Calculated properties

We ran HISS on interstitial H near the interface of GeO2 on Ge(110) (4.8 Å into the amorphous GeO2 from interface 2, bonded to 1 O at charge +1, bonded to 1 O at charge -1) (remark: one site in one model; one charge is only metastable; the H stays a proton, with its electrons on the stack's own atoms; its depth differs with its charge; the same calculation in HSE06 missed its lab check) and found that its Fermi energy relative to the Ge VBM at which charge states +1 and 0 are equally stable is 1.58 eV and its Fermi energy relative to the Ge VBM at which charge states +1 and -1 are equally stable is 1.12 eV.

We ran HSE06 on a Si vacancy near the Ge/Si(001) interface with the Ge pseudomorphic (7.5 Å on the Si side of interface 1, site bonded to 4 Si atoms) (remark: one site in one model; one charge is only metastable; this method missed its lab check) and found that its Fermi energy relative to the Ge VBM at which charge states 0 and -1 are equally stable is -0.21 eV, its E_CBM(Ge) − ε(0/-1) is 0.66 eV, its Fermi energy relative to the Si VBM at which charge states 0 and -1 are equally stable is 0.75 eV, its E_CBM(Si) − ε(0/-1) is 0.38 eV, its Fermi energy relative to the Ge VBM at which charge states -1 and -2 are equally stable is -0.10 eV and its E_CBM(Ge) − ε(-1/-2) is 0.54 eV.

When a Ge dangling bond (backed by three Ge) near the interface of SiO2 on Ge(001) (1.0 Å into the Ge from interface 2) is calculated with HISS (remark: one site in one model; the same calculation in HSE06 failed its lab check on Si and SiC), the Fermi energy relative to the Ge VBM at which charge states 0 and -1 are equally stable is 0.20 eV.

When O interstitial close to the Ge(001)/Al2O3 interface (0.5 Å into the Ge from interface 2, the lower (001) face of Ge against Al2O3, bonded to 3 Ge at charge 0, bonded to 1 Al + 2 Ge at charge -2) is calculated with HISS (remark: one site in one model; one charge is only metastable; includes a wider rearrangement of the stack; the defect moves or rebonds away from this site; not converged with the cell's size; its depth differs with its charge; the same calculation in HSE06 missed its lab check), the Fermi energy relative to the Ge VBM at which charge states 0 and -2 are equally stable is 1.21 eV and the Fermi energy relative to the Ge VBM at which charge states -1 and -2 are equally stable is 1.33 eV.

When H interstitial close to the Ge(001)/HfO2 interface (0.2 Å into the Ge from interface 1, the upper (001) face of Ge against HfO2, bonded to 1 O at charge +1, bonded to 1 O at charge -1) is calculated with HSE06 (remark: one site in one model; one charge is only metastable; includes a wider rearrangement of the stack; the H stays a proton, with its electrons on the stack's own atoms; this method missed its lab check), the Fermi energy relative to the Ge VBM at which charge states +1 and -1 are equally stable is 1.10 eV, the E_CBM(Ge) − ε(+1/-1) is -0.44 eV, the (+1/-1) charge transition level above the VBM of amorphous HfO2 is 2.99 eV and the depth of the (+1/-1) defect level below the conduction band edge of amorphous HfO2 is 2.56 eV.